CrInCs2Br6 (space group Fm-3m, cubic), neutral Br-site vacancy, calculated in a cell of 30 atoms / PBEsol+DMFT (remark: not the ground state) / largest long-lived d-shell local moment in the paramagnetic state 4.104 Bohr magnetons / largest unscreened (instantaneous) d-shell local moment 4.178 Bohr magnetons